Calculated properties

Calculations on a Zn atom (bonded to 4 O at 1.86 to 2.08 Å) in InGaZnO₄ quenched into the amorphous state at 3 K ps⁻¹ (pristine, quenched model 3) with r2SCAN with semicore states (remark: such values missed their lab check; a learned potential made the glass; the sign means little, as η is near 1) yield a quadrupole coupling C_Q of ⁶⁷Zn of 33.2 MHz.